Simulation summary

Mg3Sc4O9 (space group C2/m); DFT-PBEsol; magnetic moment: 0.00 μB/atom
W3CrTc8Si4 (space group Pm-3m); DFT-r2SCAN; magnetic moment: 0.00 μB/atom
BiCdZnO2(PO4) (space group Pnma); DFT-PBEsol; magnetic moment: 0.00 μB/atom
NaBa3CuTe4 (space group R3m); DFT-r2SCAN; magnetic moment: 0.00 μB/atom
(H3O)UO2(HSeO3)(SeO4) (space group P21/c); r2SCAN+D4; magnetic moment: 0.00 μB/atom
Li4Mn2TiSnO8 (space group P2221); r2SCAN+U; magnetic moment: 0.00 μB/atom
Cu2Co2Te5Se (space group Pmmn); DFT-r2SCAN (remark: the magnetic order is undecided); magnetic moment: 0.06 μB/atom
Ta2Au2Al2C (space group P-3m1); DFT-r2SCAN; magnetic moment: 0.00 μB/atom
K2Y3BO4N2 (space group R-3m); r2SCAN0; magnetic moment: 0.00 μB/atom
MgNiIrIn (space group F-43m); DFT-PBEsol; magnetic moment: 0.00 μB/atom
BiSbS3 (space group P213); r2SCAN+rVV10; magnetic moment: 0.00 μB/atom
K5Bi4InTeS9 (space group R3m); r2SCAN+rVV10; magnetic moment: 0.00 μB/atom
Hf2TiVTe2 (space group P4mm); r2SCAN+D4 (remark: the magnetic order is undecided); magnetic moment: 0.26 μB/atom
Mn3Ir2Sb3 (space group Imm2); DFT-r2SCAN; magnetic moment: 1.42 μB/atom
Co9Ga8Sb2 (space group I4/mmm); DFT-r2SCAN (remark: the magnetic order is undecided); magnetic moment: 0.06 μB/atom
Zn2NF (space group Pna21); DFT-HSE06; magnetic moment: 0.00 μB/atom
Mg8Hg7TcSe8S8 (space group R3m); r2SCAN+rVV10; magnetic moment: 0.00 μB/atom
Ge7Si (space group R3m); DFT-r2SCAN; magnetic moment: 0.00 μB/atom
Pd6B (space group C2); DFT-r2SCAN (remark: the magnetic order is undecided); magnetic moment: 0.05 μB/atom
Fe4GaB4 (space group P-4m2); DFT-r2SCAN; magnetic moment: 0.83 μB/atom
Ir2Ga2Ge (space group P-4c2); DFT-r2SCAN; magnetic moment: 0.00 μB/atom
CaPt2Ga2 (space group I4/mmm); DFT-r2SCAN; magnetic moment: 0.00 μB/atom
HfZr3Sn4O12 (space group Pc); DFT-r2SCAN; magnetic moment: 0.00 μB/atom
Cu3MoAsSe3 (space group Pma2); SCAN; magnetic moment: 0.00 μB/atom
tetragonal Rh2MnSb; DFT-r2SCAN; magnetic moment: 1.12 μB/atom
Mg3Ni3Al2 (space group R-3m); DFT-r2SCAN; magnetic moment: 0.00 μB/atom
Li2Ca13Ge18N32 (space group C2); DFT-r2SCAN; magnetic moment: 0.00 μB/atom
Hf5Pb2C3 (space group I4/mmm); DFT-r2SCAN; magnetic moment: 0.00 μB/atom
ThN2 (space group C2/c); DFT-r2SCAN; magnetic moment: 0.00 μB/atom
TaSi4 (space group C222); DFT-r2SCAN; magnetic moment: 0.00 μB/atom
Ca3Mn2(CN2)5 (space group C2/m); r2SCAN+rVV10; magnetic moment: 0.00 μB/atom
HfZr2 (space group Cmcm); DFT-r2SCAN; magnetic moment: 0.00 μB/atom